Computed values

Al7As6Sb [R3m]; PET-OMAD-S+D3(BJ) (machine-learned potential); elastic constant C44 30.48 GPa; Poisson's ratio from the Hill-averaged bulk and shear moduli 0.289; Vickers hardness (empirical model) 5.112 GPa; speed of sound (longitudinal, polycrystalline) 5.396 km s⁻¹; shear sound speed (polycrystalline) 2.939 km s⁻¹; Θ_D (elastic) 343.2 K
HgZn2S2Te [P3m1]; Stillinger-Weber (force field); elastic constant C44 25.87 GPa; Poisson's ratio from the Hill-averaged bulk and shear moduli 0.333; speed of sound (longitudinal, polycrystalline) 4.655 km s⁻¹; shear sound speed (polycrystalline) 2.328 km s⁻¹; Θ_D (elastic) 267.6 K
Zn6TiO8 [Fm-3m]; GGA-PBEsol; elastic constant C44 67.39 GPa; Poisson's ratio from the Hill-averaged bulk and shear moduli 0.344; speed of sound (longitudinal, polycrystalline) 6.204 km s⁻¹; shear sound speed (polycrystalline) 3.024 km s⁻¹; Θ_D (elastic) 464.2 K
lanthanum cobalt arsenide LaCoAs [I41md]; HSE; elastic constant C44 53.48 GPa; largest single-site spin moment (m_max) 1.722 Bohr magnetons; Poisson's ratio from the Hill-averaged bulk and shear moduli 0.229; speed of sound (longitudinal, polycrystalline) 4.820 km s⁻¹; shear sound speed (polycrystalline) 2.859 km s⁻¹; Θ_D (elastic) 338.2 K